Simulation summary

* Ta₅N₆ [P6₃/mcm], yttrium replacing tantalum (Y_Ta), most stable of the symmetry-inequivalent sites: DFT-r2SCAN (remark: not checked against measurements; the ideal crystal is unstable in this method) defect formation energy of dissolved Y, chemical potentials fixed by bulk Y and bulk Ta -1.40 eV
* β-Ga₂O₃, vanadium replacing gallium, defect with net charge +2 on a six-coordinate (octahedral) Ga site: DFT-HSE06 V–O distance (5th to 6th nearest O atoms) 2.13 angstrom, k_stretch(V–O) for the 5th–6th nearest O -1.5 eV/Å²
* lone B ad-atom on Pd(111): DFT-PBEsol distance to the closest Pd atom at the transition state for the easiest surface hop 1.87 angstrom, adatom height at the transition state of the easiest hop, relative to the clean surface's outermost atom 0.85 angstrom, Bader charge at the transition state of the lowest-barrier hop 0.62 e, absolute Hirshfeld spin moment of the adatom at the saddle point of the easiest hop 0.00 Bohr magnetons
* HfZrO4 [Pc], C on O's site next to Ga on Hf's site, an ordered alloy, in its lowest form at each charge: DFT-HSE06 (remark: not checked against measurements) relaxation volume at charge -3, Fermi level at the top of the valence band 9.8 Å3, relaxation volume ΔV_rel of the -3 charge state, Fermi energy at the conduction band edge 4.6 Å3, biaxial strain coefficient of the formation energy ((001) plane, tensile strain positive) in charge state -3, Fermi energy at the valence-band maximum -133 meV/%, ∂E_form/∂ε for [100] uniaxial loading with free lateral relaxation, tensile strain positive, charge -3, Fermi energy at the VBM 33 meV/%
* wurtzite ZnO [P63mc], Rh on Zn's site, charge 0, spin 3/2, about C3v symmetry, nucleus: O with 4 Zn at 1.96 to 1.98 Å, 5.01 Å from the atom with the most spin, mean of 6 alike: DFT-HSE06 ¹⁷O A-tensor eigenvalue of smallest magnitude -0.70 MHz, intermediate-magnitude principal value of the ¹⁷O hyperfine tensor -0.72 MHz, ¹⁷O HFC principal value A_ii (greatest in magnitude) -1.33 MHz, core contribution to the ¹⁷O Fermi contact term 0.09 MHz
* amorphous ternary oxide containing indium and gallium in a mole ratio of 1 to 5, O atom (of a hydroxyl; neighbours Ga at 1.93 Å (which has 4 O), In at 2.16 Å (6 O); H at 0.979 Å; 0.98 Å from the defect) at interstitial H (charge -1; as a hydroxyl; nearest metals In at 2.5 Å, Ga at 2.6 Å, Ga at 2.6 Å, In at 3.0 Å and Ga at 3.2 Å): HSE06 on r2SCAN geometries (remark: such values missed their lab check; a learned potential made the glass; metals trap two of the electrons, and in HSE06 such forms are almost never as stable as charge +1) C_Q (e²qQ/h) of ¹⁷O 6.59 MHz, asymmetry parameter of the nuclear quadrupole interaction 0.64
* abstraction reaction Ta(CH₃)₃Cl₂ + NH₂ → Ta(CH₂)(CH₃)₂Cl₂ + NH₃ in the gas phase: transition-state theory with Eckart tunneling on r2SCAN-D4//ωB97X-D3(BJ) (remark: not checked against measurements) log10 of the high-pressure-limit rate constant (cm³ molecule⁻¹ s⁻¹) at 100 °C -14.9, log10 of the high-pressure-limit rate constant (cm³ molecule⁻¹ s⁻¹) at 200 °C -14.6, log10 of the high-pressure-limit rate constant (cm³ molecule⁻¹ s⁻¹) at 300 °C -14.3, log10 of the high-pressure-limit rate constant (cm³ molecule⁻¹ s⁻¹) at 400 °C -14.1
* bare Pt(111), ordered monolayer of the carboxylic acid C12H24O3 (R-COOH → RCOO* + ½ H2, R = 11-hydroxyundecyl): r2SCAN+rVV10 on rev-vdW-DF2 geometries (remark: this kind of calculation missed its lab check) grafting density giving the lowest per-molecule energy (of 3.75, 4.28 and 5) 4.28 molecules/nm²
* amorphous Ga-Zn oxide (Ga:Zn = 5:1), Zn atom (with a share of the trapped electrons; neighbours O at 2.05, 2.08 and 2.13 Å; nearest metal Ga at 2.60 Å; 1.84 Å from the defect) at an O vacancy (charge 0; the missing O was bonded to 2 Ga and 1 Zn; nearest metals Ga at 1.3 Å, Zn at 1.8 Å, Ga at 2.4 Å, Ga at 2.9 Å and Zn at 3.5 Å): DFT-r2SCAN (remark: not checked against measurements; a learned potential made the glass; with the core hole its sign may differ) ΔE_B(Zn 1s, initial state) with respect to the pristine-film Zn average 0.27 eV, initial-state ΔBE(Zn 1s) vs. the same atom without the defect 0.58 eV
* pristine Rh(111), C atom (bonded to H, 2 C and Ru; one of 4 alike) of intact adsorbed Ru(EtCp)2, adsorbed at an areal density of 1.01/nm²: r2SCAN ΔSCF on r2SCAN+rVV10 geometries (remark: its lab check passed, but had no case like this; partly dissociated, with a bond stretched by over 18%) BE(C 1s) relative to the Fermi edge with single-line experimental calibration 284.67 eV
* reaction Ru(cymene)(chd)* → Ru(cyclo[CH2CHCHCHCHCH])(cymene)* + H* on Ru(0001), chd: 1,3-cyclohexadiene, cymene: p-cymene: harmonic transition-state theory on RPBE//rev-vdW-DF2 (remark: an adsorbate's ring lies on the surface, and has nearly left its metal) log10 of the reverse rate constant in s⁻¹ at 300 °C, per site at unit coverages 0.7
* amorphous HfO₂/amorphous SiO₂ heterostructure, Hf atom (bonded to 6 O at 2.01 to 2.21 Å; bonded to the added O; 1.4 Å into the amorphous HfO2 from the interface) at interstitial O (charge +2; 1.8 Å into the amorphous HfO2 from the interface) in a stack: PBEsol ΔSCF on HSE06 geometries (remark: atoms' shifts narrowly missed their lab check; one small model of the interface; includes a wider rearrangement of the stack; atoms move off their sites; the frozen core made Hf's shifts 21% too large in test molecules) XPS binding-energy shift of Hf 4f from the same atom's defect-free value 0.72 eV, initial-state contribution to the Hf 4f core-level shift relative to the same atom without the defect 0.69 eV, contribution of final-state screening to the hafnium 4f XPS shift compared with the same atom without the defect 0.03 eV
* Ga vacancy near the a-Al₂O₃/a-InGaZnO₄ heterojunction, 2.2 Å into the a-InGaZnO₄ from interface 1: TASK (remark: one site in one model; one charge is only metastable; the glass itself may hold the carrier; includes a wider rearrangement of the stack; the same calculation in HSE06 missed its lab check) +3/+1 trap level above the valence band edge of amorphous InGaZnO₄ -0.32 eV, +2/+1 trap level above the valence band edge of amorphous InGaZnO₄ -0.82 eV
* amorphous In-Zn oxide (In:Zn = 1:5), Zn atom (bonded to 4 O; 3.56 Å from the defect) at an O vacancy holding one H (charge +1; as H on metal; the missing O was bonded to 4 Zn; nearest metals Zn at 1.9 Å, Zn at 2.0 Å, Zn at 2.2 Å, Zn at 2.3 Å and Zn at 2.7 Å): HSE06 on r2SCAN geometries (remark: such values missed their lab check; a learned potential made the glass) ⁶⁷Zn C_Q 17.3 MHz
* gas-phase reaction Zr(OH)₃Cl + H₂O → Zr(OH)₄ + HCl: PW6B95-D3(BJ)//ωB97X-D3(BJ) (remark: the same calculation in ωB97M-V missed its lab check on transition metals' reaction enthalpies) enthalpy of reaction at 298 K 41.5 kJ/mol
* Si [Fd3̄m], Cr_Si at a 60-degree perfect dislocation, Burgers vector 1/2⟨110⟩, line along ⟨110⟩, glide plane (111), core structure: glide set, with a 5/7 ring and its core atoms paired along the line, one defect per 15.4 Å of line: DFT-r2SCAN (remark: not checked against measurements) (0/-1) transition level above the bulk valence band maximum for the defect in bulk material 0.77 eV
* zinc-blende ZnS(110), with one H2S for each top Zn, a third of them split into SH and H, band of the rock of SH2 bonded to Zn (the lower in wavenumber of 2 such; 2 modes per cell) at the reacting site after the step S-H* + MoO2Cl2 → S-MoO2Cl* + HCl, 1.2 nm² cell: DFT-PBEsol (remark: not checked against measurements; the product may have lower forms; rough, from few k-points) in-plane IR intensity per cell (x + y) 25 km/mol
* amorphous In-Ga-Zn-O (In:Ga:Zn = 5:1:3), O atom (neighbours Zn at 1.91 Å (which has 4 O), Zn at 1.93 Å (4 O), In at 2.12 Å (4 O); 2.85 Å from the defect) at an O vacancy holding two H (charge 0; as two H on metals; the missing O was bonded to 2 In, 1 Ga and 1 Zn; nearest metals Zn at 2.1 Å, Ga at 2.1 Å, In at 2.2 Å, In at 2.3 Å and In at 3.4 Å): DFT-r2SCAN (remark: not checked against measurements; a learned potential made the glass; with the core hole its sign may differ) ΔE_B(O 1s, initial state) with respect to the pristine-film O average -0.65 eV, initial-state ΔBE(O 1s) vs. the same atom without the defect -0.33 eV
* amorphous ternary oxide containing gallium and zinc in a mole ratio of 1 to 5, O atom (bonded to 1 Ga and 2 Zn; 3.40 Å from the defect) at interstitial H (charge -1; as a hydroxyl; nearest metals Zn at 2.2 Å, Zn at 2.3 Å, Zn at 2.3 Å, Zn at 2.4 Å and Zn at 2.5 Å): LAK on r2SCAN geometries (remark: such values missed their lab check; a learned potential made the glass; it may ionize in a larger cell; metals trap two of the electrons, and in HSE06 such forms are almost never as stable as charge +1) C_Q (e²qQ/h) of ¹⁷O 4.03 MHz
* the reaction Ta(NH2)(HI)I4* → Ta(NH2)I4* + HI* on N-terminated ε-TaN(10-11): r2SCAN+rVV10//rev-vdW-DF2 (remark: this method puts whole depositions too far uphill) reaction energy with each species adsorbed separately -3.54 eV
* amorphous In-Ga oxide (In:Ga = 2:1), Ga atom (bonded to 6 O; 3.67 Å from the defect) at an O vacancy holding one H (charge -1; as H on metal; the missing O was bonded to 2 In and 2 Ga; nearest metals In at 1.9 Å, Ga at 1.9 Å, Ga at 2.1 Å, In at 2.6 Å and Ga at 3.5 Å): DFT-r2SCAN (remark: such values missed their lab check; a learned potential made the glass; metals trap two of the electrons, and in HSE06 such forms are almost never as stable as charge +1; the sign means little, as η is near 1) ⁷¹Ga C_Q -16.2 MHz, asymmetry parameter of the nuclear quadrupole interaction 0.96
* cubic Y₂O₃, hafnium–silicon complex (Hf_Y–Si_Y), q = -1, point group C1: RPBE at r2SCAN's lattice interatomic distance d_Si–O from the defect Si, averaged over 2 adjacent O atoms 1.733 angstrom
* amorphous In-Ga-Zn-O (In:Ga:Zn = 2:2:1), In atom (bonded to 6 O; 2.77 Å from the defect) at interstitial H (charge -1; as a hydroxyl; nearest metals In at 2.6 Å, Ga at 2.7 Å, In at 2.8 Å, Ga at 2.8 Å and In at 2.8 Å): HSE06 on r2SCAN geometries (remark: such values missed their lab check, which had only other elements; a learned potential made the glass; metals trap two of the electrons, and in HSE06 such forms are almost never as stable as charge +1; includes a lasting rearrangement of the glass) ¹¹⁵In NMR quadrupolar coupling parameter C_Q -121 MHz
* NH₂/NH-terminated β-Si₃N₄(0001) (6.0 NH₂ nm⁻², 6.0 NH nm⁻²), band of the scissor of NH2 bonded to Si (3 modes per cell) at the reacting site before the step N-H* + RuCp2 → N-Ru(C5H5)* + CpH, 1.5 nm² per periodic cell: DFT-PBEsol (remark: not checked against measurements) infrared intensity I_⊥ (per cell, field perpendicular to the surface plane) 88 km/mol